Computed values

We ran HSE03 on RbSr2AsBr2 (space group P-6m2) and found that its computed energy band gap is 1.01 eV.

We ran DFT-PBE on a sheet of ScBiSb2Te6 (+0.5% biaxial strain in its plane) and found that its computed energy band gap is 0.84 eV.

We ran DFT (LDA) on ZrNiSi$_{2}$ (space group Pmn2$_{1}$) (+3% axial strain along [001] at fixed cross-section) and found that its density of states N(E) averaged over approximately E$_{F}$ ± 0.2 eV is 0.330 states/eV per atom.

We ran HSEsol on a free-standing 2D crystal of TiSnS$_{4}$ (under an in-plane biaxial strain of +1.2%) and found that its computed energy band gap is 0.81 eV.

We ran DFT-PBEsol on AlB$_{2}$N$_{3}$ (space group P3m1) and found that its lattice constant a is 2.740 angstrom, its lattice constant c is 13.62 angstrom, its ρ is 3.398 g/cm³ and its mean NN distance is 1.597 angstrom.

When WTiS2Se2 (space group P3m1) is calculated with rev-vdW-DF2, the lattice constant a is 3.345 angstrom, the lattice constant c is 12.15 angstrom, the ρ is 6.401 g/cm³ and the mean NN distance is 2.462 angstrom.

When YNi$_{2}$Si$_{2}$ (space group I4/mmm) (pressure: 6 GPa) is calculated with DFT-PBEsol, the density of states N(E) averaged over approximately E$_{F}$ ± 0.2 eV is 0.593 states/eV per atom.

We ran DFT-PBE on Ba$_{2}$GaTaO$_{6}$ (space group P4/mmm) and found that its E$_{f}$ is -2.71 eV/atom.

We ran DFT-PBE on HfSi5C6 (space group P3m1) and found that its directional harmonic mean hole mass ⟨1/m$_{h}$*⟩⁻¹ is 0.766 m_0.

We ran optB88-vdW on BiSbO$_{2}$Se$_{2}$ (space group Cmmm) and found that its computed energy band gap is 0.00 eV.

When Sb4GaVO10 (space group Cm) (-2.4% biaxial strain in the (001) plane, other dimensions held) is calculated with DFT-PBE, the strain energy per atom is 7.451 meV per atom and the mean in-plane stress σ$_{∥}$ (positive = tensile) is -3.115 GPa.

We ran DFT (r2SCAN) on Ca$_{2}$CdGeO$_{5}$ (space group Pmm2) and found that its E$_{f}$ is -2.17 eV/atom.

We ran HSE06@PBE on CdHg$_{3}$Br$_{8}$ (space group P$\bar{4}$2m) and found that its computed lowest direct band-gap energy E$_{dir}$ is 2.579 eV.

We ran PET-OMAD-S (machine-learned potential) on tungsten trisulfide (WS$_{3}$) (space group Pm$\bar{3}$m) and found that its average volume per atom is 25.0 Å³/atom.

When CuPt-ordered GaAlAs$_{2}$ (under uniaxial strain of +3.6% in the [0001] direction) is calculated with DFT-PBEsol, the average volume per atom is 23.5 Å³/atom.

We ran DFT (r2SCAN) on TaWSi$_{4}$ (space group Cmmm) (-2.25% axial strain along [001] at fixed cross-section) (remark: without LO-TO splitting) and found that its highest-frequency Γ mode without LO–TO splitting is 417 cm^-1.